Calculated properties

| formula | space group | functional | result |
|---|---|---|---|
| Cs$_2$CaCdP$_2$ | P$\bar{4}$m2, No. 115 | N12 | shear modulus (Hill average) 14.15 GPa; Young's modulus (Hill average) 33.89 GPa; elastic constant C11 54.57 GPa; elastic constant C12 13.15 GPa; elastic constant C13 10.87 GPa |
| CdHg$_2$Se$_3$ | Cmc2$_1$, No. 36 | PBEsol | shear modulus (Hill average) 14.04 GPa; Young's modulus (Hill average) 38.59 GPa; highest zone-centre vibration of the computed cell 187.0 cm⁻¹; Poisson's ratio (Hill average) 0.374; longitudinal speed of sound in a polycrystal 3.105 km/s; transverse speed of sound in a polycrystal 1.391 km/s |
| LiLuZn | P$\bar{6}$2m, No. 189 | SevenNet-l3i5 (machine-learned potential) | shear modulus (Hill average) 17.59 GPa; Young's modulus (Hill average) 47.35 GPa; elastic constant C11 67.95 GPa; elastic constant C12 39.72 GPa; elastic constant C13 43.25 GPa; elastic constant C33 74.21 GPa |
| SrAu$_4$P$_2$ | R$\bar{3}$m, No. 166 | PET-MAD-S 1.6 (machine-learned potential) | shear modulus (Hill average) 17.12 GPa; Young's modulus (Hill average) 47.72 GPa; elastic constant C11 118.5 GPa; elastic constant C12 82.78 GPa; elastic constant C13 51.65 GPa; elastic constant C33 87.25 GPa |
| Ca$_2$MgN$_6$C$_6$O$_6$ | R$\bar{3}$, No. 148 | MACE-MPA-0 (machine-learned potential) | shear modulus (Hill average) 33.20 GPa; Young's modulus (Hill average) 87.75 GPa; elastic constant C11 192.1 GPa; elastic constant C12 45.30 GPa; elastic constant C13 35.82 GPa; elastic constant C33 132.7 GPa |
| BaSrCa2O2Se2 | P3m1 | MACE-MPA-0 (machine-learned potential) | shear modulus (Hill average) 18.29 GPa; Young's modulus (Hill average) 48.04 GPa; elastic constant C11 65.31 GPa; elastic constant C12 30.97 GPa; elastic constant C13 32.70 GPa; elastic constant C33 61.77 GPa |
| ordered Sn$_{0.25}$Ge$_{0.125}$Si$_{0.625}$ | R3m, No. 160 | PET-OMat-S (machine-learned potential) | shear modulus (Hill average) 39.13 GPa; Young's modulus (Hill average) 97.56 GPa; elastic constant C11 117.7 GPa; elastic constant C12 36.82 GPa; elastic constant C13 33.98 GPa; elastic constant C33 132.8 GPa |
| InCu3S2 | C2/m | PET-OMat-S (machine-learned potential) | shear modulus (Hill average) 14.22 GPa; Young's modulus (Hill average) 38.04 GPa; Poisson's ratio (Hill average) 0.338; longitudinal speed of sound in a polycrystal 3.202 km/s; transverse speed of sound in a polycrystal 1.585 km/s; elastic Debye temperature 201.8 K |
| Sr$_2$CuSi | Amm2, No. 38 | MACE-MPA-0 (machine-learned potential) | shear modulus (Hill average) 18.19 GPa; Young's modulus (Hill average) 45.82 GPa; Poisson's ratio (Hill average) 0.259; longitudinal speed of sound in a polycrystal 3.817 km/s; transverse speed of sound in a polycrystal 2.176 km/s; elastic Debye temperature 234.8 K |
| Ba$_2$HfPtO$_6$ | Fm$\bar{3}$m, No. 225 | r²SCAN | shear modulus (Hill average) 102.1 GPa; Young's modulus (Hill average) 257.6 GPa; elastic constant C11 359.4 GPa; elastic constant C12 90.44 GPa; elastic constant C44 84.82 GPa |
| ScHfZr$_3$ | Cm, No. 8 | PET-OMAD-S (machine-learned potential) | shear modulus (Hill average) 25.67 GPa; Young's modulus (Hill average) 69.72 GPa; highest zone-centre vibration of the computed cell 200.0 cm⁻¹; energy of mixing from ScZr4 and ScHf4 in the I4/m structure -1.222 meV/atom; Poisson's ratio (Hill average) 0.358; longitudinal speed of sound in a polycrystal 3.940 km/s |
| AgIn$_2$SbTe$_2$ | I$\bar{4}$m2, No. 119 | rVV10 | shear modulus (Hill average) 13.07 GPa; Young's modulus (Hill average) 35.16 GPa; elastic constant C11 59.03 GPa; elastic constant C12 22.46 GPa; elastic constant C13 32.41 GPa; elastic constant C33 47.69 GPa |
| MgZrIrIn | F$\bar{4}$3m, No. 216 | PET-OMat-S (machine-learned potential) | shear modulus (Hill average) 52.30 GPa; Young's modulus (Hill average) 138.2 GPa; elastic constant C11 157.3 GPa; elastic constant C12 114.4 GPa; elastic constant C44 93.45 GPa; Poisson's ratio (Hill average) 0.321 |
| Rh$_2$CuAl | P4/mmm, No. 123 | PET-OMat-S (machine-learned potential) | shear modulus (Hill average) 76.98 GPa; Young's modulus (Hill average) 203.2 GPa; Poisson's ratio (Hill average) 0.320; longitudinal speed of sound in a polycrystal 5.593 km/s; transverse speed of sound in a polycrystal 2.879 km/s; elastic Debye temperature 405.7 K |
| Ta$_3$VO$_{10}$ | P1, No. 1 | PET-OMat-S+D3(BJ) (machine-learned potential) | shear modulus (Hill average) 71.34 GPa; Young's modulus (Hill average) 179.9 GPa; highest zone-centre vibration of the computed cell 932.8 cm⁻¹; energy of mixing from Ta2O5 and V2O5 in the C2/c structure 12.24 meV/atom; Poisson's ratio (Hill average) 0.261; longitudinal speed of sound in a polycrystal 5.366 km/s |
| YZn2AlSi | Imm2 | PET-OMat-S (machine-learned potential) | shear modulus (Hill average) 43.42 GPa; Young's modulus (Hill average) 110.9 GPa; Poisson's ratio (Hill average) 0.277; longitudinal speed of sound in a polycrystal 5.249 km/s; transverse speed of sound in a polycrystal 2.916 km/s; elastic Debye temperature 369.8 K |
| Hf$_4$AlC$_2$Se | P$\bar{6}$m2, No. 187 | PET-OMAD-S (machine-learned potential) | shear modulus (Hill average) 100.6 GPa; Young's modulus (Hill average) 244.2 GPa; elastic constant C11 270.1 GPa; elastic constant C12 74.78 GPa; elastic constant C13 84.73 GPa; elastic constant C33 250.7 GPa |
| BaS | P63/mmc | PBEsol | shear modulus (Hill average) 23.19 GPa; Young's modulus (Hill average) 59.36 GPa; elastic constant C11 67.29 GPa; elastic constant C12 33.97 GPa; elastic constant C13 25.77 GPa |
| CaMg$_2$NBi | P4/mmm, No. 123 | PBEsol | shear modulus (Hill average) 54.46 GPa; Young's modulus (Hill average) 129.7 GPa; highest zone-centre vibration of the computed cell 436.9 cm⁻¹; Poisson's ratio (Hill average) 0.191; longitudinal speed of sound in a polycrystal 5.101 km/s; transverse speed of sound in a polycrystal 3.153 km/s |
| Li3Au3HF5 | Cm | SevenNet-l3i5+D3(BJ) (machine-learned potential) | shear modulus (Hill average) 18.24 GPa; Young's modulus (Hill average) 50.07 GPa; highest zone-centre vibration of the computed cell 2238 cm⁻¹; Poisson's ratio (Hill average) 0.372; longitudinal speed of sound in a polycrystal 3.317 km/s; transverse speed of sound in a polycrystal 1.495 km/s |
| Cs$_2$AgRhF$_6$ | Fm$\bar{3}$m, No. 225 | SevenNet-0 (machine-learned potential) | shear modulus (Hill average) 12.31 GPa; Young's modulus (Hill average) 33.86 GPa; elastic constant C11 58.15 GPa; elastic constant C12 38.61 GPa; elastic constant C44 14.37 GPa; Poisson's ratio (Hill average) 0.375 |
| Cd$_2$Sn$_2$As$_2$BiSb | C2, No. 5 | PBEsol | shear modulus (Hill average) 17.85 GPa; Young's modulus (Hill average) 47.09 GPa; highest zone-centre vibration of the computed cell 199.9 cm⁻¹; energy of mixing from CdSnAsSb and CdSnAsBi in the I212121 structure 0.699 meV/atom; Poisson's ratio (Hill average) 0.319; longitudinal speed of sound in a polycrystal 3.290 km/s |
| K$_2$Li$_2$SSe | P4mm, No. 99 | PBEsol | shear modulus (Hill average) 17.68 GPa; Young's modulus (Hill average) 43.97 GPa; elastic constant C11 57.83 GPa; elastic constant C12 10.72 GPa; elastic constant C13 19.30 GPa |
| Be$_3$CdSe$_2$Te$_2$ | R3m, No. 160 | PET-MAD-S 1.6 (machine-learned potential) | shear modulus (Hill average) 32.10 GPa; Young's modulus (Hill average) 80.80 GPa; elastic constant C11 99.34 GPa; elastic constant C12 32.08 GPa; elastic constant C13 27.93 GPa; elastic constant C33 129.8 GPa |